GaN, cobalt at the gallium position (CoGa), charge state +2
functional: hybrid DFT (HSE06)
remark: from a small supercell, whose images affect the defect strongly
distance from Co to N (the 4 nearest N): 1.80 Å
stretching force constant between Co and N (the 4 nearest N): 10.5 eV/Å²